[r²SCAN] additional Cl atom in a-Ru70Ta30, mean value for the set of cells (remark: not checked against measurements; a most stable site has a host atom moved to another place, and a lower one may have been missed; a learned potential made the glass): zero-point vibrational energy correction to the dissolution energy at the most favourable site, with respect to Cl2 gas = 0.03 eV
[r²SCAN] additional N atom in a-Ru80P20, mean value for the set of cells (remark: not checked against measurements; a learned potential made the glass): zero-point vibrational energy correction to the dissolution energy at the most favourable site, with respect to N2 gas = 0.03 eV, ΔZPE of the permeation activation energy, from gas-phase N2 = 0.01 eV, ZPE contribution to the diffusion activation energy = -0.02 eV